cubic SrTiO3 (Pm-3m) with Nb on 6.25% of the Ti sites (1.0×10²¹ cm⁻³), periodic array of neutral dopants, at the undoped r2SCAN lattice, no spin-orbit coupling by LAK on r2SCAN geometries (remark: the same calculation in HSE06 missed its lab check; forms that distort the whole host were lower) => Fermi level with the valence band maximum set to zero 2.741 eV, optical (conductivity) effective mass of electrons 0.748 m0, unscreened plasma energy ħω_p 1.39 eV
substitutionally Ce-doped MgZnO2 (Pmc21, 6.25% of Mg sites, 1.3×10²¹ cm⁻³), ordered alloy, periodic array of neutral dopants, at the undoped r2SCAN lattice, no spin-orbit coupling by r²SCAN (remark: the same calculation in HSE06 missed its lab check; dopant states pin the Fermi level, so the carrier count is an estimate) => Fermi level with the valence band maximum set to zero 3.651 eV, optical band gap widening 1.006 eV, optical (conductivity) effective mass of electrons 0.522 m0, unscreened plasma energy ħω_p 1.72 eV
ZnO:La (P6_3mc, N_La = 5.9×10²⁰ cm⁻³, substitutional on 1.39% of the Zn sublattice), periodic array of neutral dopants, at the undoped r2SCAN lattice, no spin-orbit coupling by r²SCAN (remark: the same calculation in HSE06 missed its lab check) => Fermi level with the valence band maximum set to zero 2.117 eV, optical band gap widening 0.972 eV, optical (conductivity) effective mass of electrons 0.399 m0, unscreened plasma energy ħω_p 1.43 eV
GaSb (F-43m) with Si on 3.12% of the Ga sites (5.5×10²⁰ cm⁻³), periodic array of neutral dopants, at the undoped r2SCAN+rVV10 lattice, no spin-orbit coupling by LAK on r2SCAN geometries (remark: the same calculation in HSE06 missed its lab check; the sampled k-points may miss some valleys) => Fermi level with the valence band maximum set to zero 1.156 eV, optical band gap widening 0.431 eV, optical (conductivity) effective mass of electrons 0.182 m0, unscreened plasma energy ħω_p 2.04 eV
BAs (F-43m) at a substitutional Se doping level of 5.7×10²⁰ cm⁻³ (As-site dopant fraction x = 1.56%), periodic array of neutral dopants, at the undoped r2SCAN lattice, no spin-orbit coupling by LAK on r2SCAN geometries (remark: the same calculation in HSE06 missed its lab check) => Fermi level with the valence band maximum set to zero 1.855 eV, optical (conductivity) effective mass of electrons 0.355 m0, unscreened plasma energy ħω_p 1.49 eV
CdTe (F-43m) at a substitutional Cl doping level of 2.3×10²⁰ cm⁻³ (Te-site dopant fraction x = 1.56%), periodic array of neutral dopants, at the undoped r2SCAN+rVV10 lattice, no spin-orbit coupling by r²SCAN (remark: the same calculation in HSE06 missed its lab check) => Fermi level with the valence band maximum set to zero 1.876 eV, optical band gap widening 0.741 eV, optical (conductivity) effective mass of electrons 0.291 m0, unscreened plasma energy ħω_p 1.03 eV
InGaZnO4 in the R3m structure with 11.1% Te occupancy of the In positions (dopant density 1.4×10²¹ cm⁻³), crystal with Ga and Zn in separate layers, periodic array of neutral dopants, at the undoped r2SCAN lattice, site symmetry m, no spin-orbit coupling by r²SCAN (remark: the same calculation in HSE06 missed its lab check; another form is close in energy, and other methods may prefer it) => Fermi level with the valence band maximum set to zero 3.071 eV, optical band gap widening 1.335 eV, optical (conductivity) effective mass of electrons 0.515 m0, unscreened plasma energy ħω_p 1.91 eV
crystalline BAs (F-43m) containing 3.12 S_As impurities per hundred As sites (1.1×10²¹ cm⁻³), periodic array of neutral dopants, at the undoped r2SCAN lattice, no spin-orbit coupling by LAK on r2SCAN geometries (remark: the same calculation in HSE06 missed its lab check) => Fermi level with the valence band maximum set to zero 1.956 eV, optical (conductivity) effective mass of electrons 0.408 m0, unscreened plasma energy ħω_p 1.96 eV